First-principles data

Crystal & Symmetry & Functional & Result \\
\hline
C11H13N3O3 & P-1 & r²SCAN+rVV10 & enthalpy of formation -0.24 eV per atom \\
Mg$_{17}$InAl$_{11}$ & Cm & r2SCAN & density of states at the Fermi level 0.31 per eV per atom \\
ScTiRh2 & P4/mmm & r2SCAN & absorptive part of the interband relative permittivity at 0.5 eV 50; absorptive part of the interband relative permittivity at 0.75 eV 31; absorptive part of the interband relative permittivity at 1 eV 22; absorptive part of the interband relative permittivity at 1.25 eV 19; absorptive part of the interband relative permittivity at 1.5 eV 20; absorptive part of the interband relative permittivity at 2 eV 14 \\
Na$_6$TiCl$_8$ & R$\bar{3}$m & HSE06 & size of the largest magnetic moment inside any titanium atomic sphere 1.59 μB \\
LaCoAsN & P4/nmm & r2SCAN & absorptive part ε$_2$ of the interband dielectric function averaged from 800 to 2500 nm 4.3 \\
VMoCo6 & P-6m2 & r2SCAN & absorptive part of the interband relative permittivity at 3 eV 28; absorptive part of the interband relative permittivity at 5 eV 7.5 \\
NbPd$_6$Pt$_2$ & C2/m & r2SCAN & 11 component of the elastic stiffness tensor in Voigt notation 273 GPa; 12 component of the elastic stiffness tensor in Voigt notation 178 GPa; 13 component of the elastic stiffness tensor in Voigt notation 171 GPa; 22 component of the elastic stiffness tensor in Voigt notation 278 GPa; 23 component of the elastic stiffness tensor in Voigt notation 188 GPa; 33 component of the elastic stiffness tensor in Voigt notation 279 GPa \\
Y6NiSb2 & P-62m & r²SCAN+rVV10 & Fermi-level DOS including spin-orbit effects 0.57 per eV per atom \\
RbCl$_3$ & Pnma & r²SCAN+rVV10 & hole effective mass along the a axis 2.2 m_0; hole eff. mass (c direction) 6.7 m_0; hole mass along the b-axis 14 m_0 \\
Ba$_3$MnO$_5$ & I4/mcm & HSE06 & size of the largest magnetic moment inside any manganese atomic sphere 2.35 μB \\
Zr6RhPt & R-3 & r2SCAN & absorptive part of the interband relative permittivity at 0.5 eV 123; absorptive part of the interband relative permittivity at 0.75 eV 67; absorptive part of the interband relative permittivity at 1 eV 45; absorptive part of the interband relative permittivity at 1.25 eV 39; absorptive part of the interband relative permittivity at 1.5 eV 36; absorptive part of the interband relative permittivity at 2 eV 31 \\
silicon triboride (SiB$_3$) & Imma & r2SCAN & VB1–VB2 splitting 0.08 eV \\
YRh$_2$PdGa$_4$ & R$\bar{3}$m & r2SCAN & reflectance dip wavelength 420 nm; reflectance at the dip minimum 41 % \\
BaCo2(PO4)2 & P21/c & HSE06 & computed minimum direct band gap 5.06 eV \\
Gd$_2$W$_4$O$_{15}$ & P2$_1$/c & r2SCAN & electron density-of-states effective mass 5.5 m_0; effective density of states for electrons at room temperature 3.2e+20 cm^-3; spacing of the two lowest conduction bands in the spin channel of the CBM 0.00 eV; hole effective mass 12 m_0; hole DOS mass m$_{dh}$ 12 m_0; valence band effective density of states N$_v$ at room temperature 1e+21 cm^-3 \\
Zr$_2$Ni$_2$Zn & Immm & r2SCAN & atomic volume 15.8 Å³/atom \\
NiIr$_4$ & R$\bar{3}$m & r2SCAN & saturation magnetic polarisation J$_s$ 0.15 T; spin polarisation at the Fermi level -19 % \\
PbTi$_2$O$_6$ & C2/m & r2SCAN & K/G 2.44; longitudinal sound velocity 6.36 km/s; speed of sound (transverse waves) 3.27 km/s; average sound velocity 3.67 km/s; characteristic Debye temperature Θ 476 K; κ$_{ph}$,min 1.4 W/mK \\
C$_{16}$H$_6$F$_4$N$_4$ & P2$_1$/c & r²SCAN+rVV10 & enthalpy of formation -0.06 eV per atom \\
LiMnS$_2$ & Pnnm & r2SCAN & electron m* (∥ c) 0.60 m_0; electron mass parallel to the b-axis 4.3 m_0; electron effective mass along a 6.7 m_0 \\
Sr$_2$Ir$_4$ZnGa$_3$ & P$\bar{4}$m2 & r2SCAN & mean net atomic charge of Sr from Bader analysis 1.42 e; mean net atomic charge of Ir from Bader analysis -1.15 e; mean net atomic charge of Zn from Bader analysis 0.34 e; mean net atomic charge of Ga from Bader analysis 0.47 e \\
C9H4ClNO4 & P21/c & r²SCAN+rVV10 & 2p orbital population per C atom (occupied states) 2.6; occupied C 2p band centre relative to the VBM -5.02 eV; 1s orbital population per H atom (occupied states) 0.7; occupied H 1s band centre relative to the VBM -5.43 eV; 2p orbital population per O atom (occupied states) 4.3; occupied O 2p band centre relative to the VBM -4.03 eV \\
Y$_4$IrZn$_3$ & P4/mmm & r2SCAN & atomic volume 21.9 Å³/atom \\
Sr$_2$CoH$_5$ & I4mm & r2SCAN & enthalpy of formation -0.53 eV per atom \\
Tl$_3$YPu$_2$Te$_6$ & C2/m & HSE06 & computed minimum direct band gap 1.27 eV \\
BaSrIn$_4$ & Imm2 & r2SCAN & small-sphere absorption in water over the 400–700 nm range 12 μm²/μm³; small-sphere absorption in water over the 700–1350 nm range 3.7 μm²/μm³ \\
PbAl(OH)$_2$F$_3$ & P$\bar{1}$ & r²SCAN+rVV10 & 6s orbital population per Pb atom (occupied states) 1.9; occupied Pb 6s band centre relative to the VBM -4.59 eV; 6p orbital population per Pb atom (occupied states) 0.8; occupied Pb 6p band centre relative to the VBM -3.06 eV; 3p orbital population per Al atom (occupied states) 0.6; occupied Al 3p band centre relative to the VBM -4.71 eV \\
MnSnF$_6$ & R$\bar{3}$ & r²SCAN+U & E(VB) − E(VB−1) in the spin channel of the valence-band maximum 0.14 eV \\
SrZr5N7 & Cmcm & r2SCAN & plasma energy ħω_p 2.36 eV; Fermi-surface rms average of v$_F$ 4.59 ×10⁵ m/s; bulk resistivity × electron mean free path 48.7 ×10⁻¹⁶ Ω m²; minimum unscreened plasma frequency 0.45 eV; largest principal value of ω$_p$ 3.73 eV; ρ$_{0λ}$ along the best axis 20.9 ×10⁻¹⁶ Ω m² \\
BaAu2VSe4 & I222 & r²SCAN+rVV10 & modulus of the V atomic spin moment with SO coupling 1.09 μB \\
La$_2$MnTiS$_6$ & P2$_1$/c & r2SCAN & 3p orbital population per S atom (occupied states) 4.8; occupied S 3p band centre relative to the VBM -2.74 eV \\
C10H16N2S2 & C2/c & r²SCAN+rVV10 & G-modulus 5.3 GPa; Young modulus 14.2 GPa; Poisson ratio (ν) 0.33; density 1.44 g/cm³; bulk modulus of elasticity 13.8 GPa; universal anisotropy index A^U 2.8 \\